Calculated properties

Calculations on Ti2PtSi2 (C2/m) with r2SCAN meta-GGA yield a free-carrier plasma frequency of 2.46 eV, a root mean square (RMS) electron velocity on the Fermi surface of 2.45 ×10⁵ m/s, a ρ_0λ product of 21.8 ×10⁻¹⁶ Ω m², a smallest intraband plasma frequency of 2.24 eV, a largest principal plasma frequency of 2.64 eV and a resistivity–mean free path product along the best axis of 19.1 ×10⁻¹⁶ Ω m².

With r2SCAN meta-GGA, we obtain for Sc2MgHf (#166) a free-carrier plasma frequency of 2.22 eV, a root mean square (RMS) electron velocity on the Fermi surface of 2.62 ×10⁵ m/s, a ρ_0λ product of 27.7 ×10⁻¹⁶ Ω m², a smallest intraband plasma frequency of 0.56 eV, a largest principal plasma frequency of 2.69 eV and a resistivity–mean free path product along the best axis of 18.9 ×10⁻¹⁶ Ω m².

With r2SCAN meta-GGA, we obtain for SrAu3Sn (I4mm) a free-carrier plasma frequency of 4.12 eV, a root mean square (RMS) electron velocity on the Fermi surface of 6.02 ×10⁵ m/s, a ρ_0λ product of 19.2 ×10⁻¹⁶ Ω m², a smallest intraband plasma frequency of 3.64 eV, a largest principal plasma frequency of 4.34 eV and a resistivity–mean free path product along the best axis of 17.8 ×10⁻¹⁶ Ω m².

With r2SCAN meta-GGA, we obtain for Sc5Pt2Au (#55) a free-carrier plasma frequency of 2.16 eV, a root mean square (RMS) electron velocity on the Fermi surface of 1.83 ×10⁵ m/s, a ρ_0λ product of 22.6 ×10⁻¹⁶ Ω m², a smallest intraband plasma frequency of 1.76 eV, a largest principal plasma frequency of 2.46 eV and a resistivity–mean free path product along the best axis of 19.2 ×10⁻¹⁶ Ω m².